Computed values

Q: What does r2SCAN with a full core hole give for an O atom (neighbours Ga at 1.92 Å (which has 5 O), Zn at 1.97 Å (4 O), Zn at 2.06 Å (5 O), In at 2.18 Å (5 O)) in a-InGaZnO4 (defect-free, quenched sample 8, 1 eV broadening, energy scale calibrated to ZnO's measured peak) (remark: not checked against measurements; a learned potential made the glass)?
A: The O K-edge absorption cross section at the 1st of 3 peaks is 1.22 Mb, the cross section at the 2nd of 3 maxima in the O K-edge NEXAFS is 0.56 Mb and the σ_abs at the 3rd of 3 O K-edge peaks is 0.60 Mb.